Computed values

regular Hf-O bond near the o-HfO2(100)/a-SiO2 interface, 0.6 Å into the orthorhombic HfO2 from interface 1, total charge 0, reaction: Hf-O + H2O → Hf-OH + H-O | RPBE (remark: one path at one site in one model; a route with other bond changes is lower; not checked against measurements) | TS energy referenced to the separated reactants, neutral site and gas-phase H2O 1.14 eV